First-principles data

Task: estimate the HSE06 on r2SCAN geometries result for N_C substitutional defect at a 90° Shockley partial with C core in CSi in No. 216 (Burgers vector 1/6⟨112⟩, line along ⟨110⟩, glide plane (111), core structure: glide set, with the double-period reconstruction, one defect per 12.3 Å of line) (remark: the same calculation in r2SCAN missed its lab check in Si).
Answer: dislocation binding energy for a Fermi level 0.55 eV above the valence band maximum, positive if attractive 0.48 eV and dislocation binding energy for a Fermi level 2.23 eV above the valence band maximum, positive if attractive 1.14 eV

Task: estimate the HSE06 on r2SCAN geometries result for S dopant on the Si lattice site at the Shockley partial with 90° between its line and Burgers vector in Si in No. 227 (Burgers vector 1/6⟨112⟩, line along ⟨110⟩, glide plane (111), core structure: glide set, with the double-period reconstruction, one defect per 15.4 Å of line) (remark: the same calculation in r2SCAN missed its lab check).
Answer: dislocation binding energy for a Fermi level 0.09 eV above the valence band maximum, positive if attractive 0.44 eV and dislocation binding energy for a Fermi level 0.97 eV above the valence band maximum, positive if attractive 1.64 eV

Task: estimate the HSE06 on r2SCAN geometries result for substitutional Sb on the As site at a perfect screw dislocation in AsGa in No. 216 (Burgers vector 1/2⟨110⟩, line along ⟨110⟩, core structure: glide set, reconstructed with a double period, one defect per 16.0 Å of line) (remark: the same calculation in r2SCAN missed its lab check in Si).
Answer: Eb to the dislocation (q = 0, Eb > 0 attractive) 0.35 eV